DFT results

formula	symmetry	theory	formation enthalpy [eV atom⁻¹]	experiment
HfSn	P213	PBEsol	-0.34	-
rock-salt CaO	-	r2SCAN+rVV10	-3.29	formation enthalpy -151.9 kcal/mol (rock-salt, 298 K)
CdSn2As2	#166	r2SCAN+rVV10	-0.10	-
Cr8Ru	R-3	r²SCAN	0.04	-
Zr3RhN	#63	r²SCAN	-1.20	-
Ce2In3Ge3	#1	r²SCAN	-0.44	-
HgCd2SeS2	Cmc21	r2SCAN+rVV10	-0.58	-
LaRhO3	#62	r²SCAN	-2.39	-
Ca2BiO4	Pbam	r²SCAN	-2.33	-
TlHfSe2	#164	r2SCAN+rVV10	-1.16	-
Ga8O5(BO4)(BO3)3	#8	r2SCANh	-2.25	-
Zr3HgO	#221	r2SCAN+rVV10	-1.26	-
NbWMo	#42	r²SCAN	-0.06	-
MnFeAs	#189	r²SCAN	-0.21	-
SrRh4Sb2	#140	r2SCAN+rVV10	-0.44	-
NbMo2O6	#136	r²SCAN	-2.31	-
CuGaTeS	#9	r2SCAN+rVV10	-0.48	-
Sn2O3	#148	rev-vdW-DF2	-1.59	-
Li2Ni2C	#123	r²SCAN	-0.06	-
ordered Mg0.75Zn0.25S	#121	r²SCAN	-1.47	-
monoclinic BaBiO3	#12	r2SCAN+rVV10	-2.07	-
BiTiNbO6	#33	r2SCAN+rVV10	-2.69	-
LiAlSnS4	I-4	rev-vdW-DF2	-0.93	-
Sc4ZrN5	#71	r²SCAN	-2.17	-